Computed values

In the lab, CaMn4Si5O15 (P-1) shows a density of 3.727 g/cm³ (rhodonite, X-ray density). According to r2SCAN+U, CaMn4Si5O15 (space group P-1) has a convex hull distance ΔE_hull of 0.0 meV atom⁻¹ and a calculated density of 3.60 g cm⁻³. At the r2SCAN+rVV10 and r2SCAN level, In2HgSe4 (space group I-4, tetragonal) shows a highest longitudinal piezoelectric constant e of 0.37 C/m², a longitudinal piezoelectric d constant maximised over direction of 8.0 pC/N, a maximum shear piezoelectric coefficient d of 14.8 pC/N, a hydrostatic piezoelectric strain coefficient (magnitude) of 0.0 pC/N, a longitudinal g_max of 68.9 mV m/N and a maximum k_t² of 1.9 %. At the r²SCAN level, Be2Pr2GeO7 (space group P-42_1m, tetragonal) (remark: signs depend on the cell's orientation) shows an electronic term of the EO tensor element r63 of -0.13 pm/V and an electronic term of the EO tensor element r41 of -0.14 pm/V. According to r²SCAN, PdNa2O3 (space group C2/m, monoclinic) has an average phonon frequency of the Na atoms of 237 cm⁻¹, an average phonon frequency of the Pd atoms of 252 cm⁻¹ and an average phonon frequency of the O atoms of 441 cm⁻¹.